1. (-111) facet of monoclinic HfO2 bearing 2.3 terminal and 2.3 bridging hydroxyl (OH) groups per square nanometer, tricarbonyl(trimethylenemethane)ruthenium adsorbed, 1.31 nm² cell: r²SCAN+rVV10 shortest distance from the molecule's O to the surface's Hf 2.55 Å, net Bader charge of the adsorbed molecule -0.01 e